formula; space group; method; volume [Å³/atom]
Hf₃CSb; Cmcm; r2SCAN meta-GGA; 18.0
BeZnSi₂As₄; I4̄; HSE06 hybrid DFT; 20.2
Au3InGa2Se6; I-4; HSE06+D3; 24.5
Ag2Cr3TaS8; R-3m; r2SCAN meta-GGA; 19.3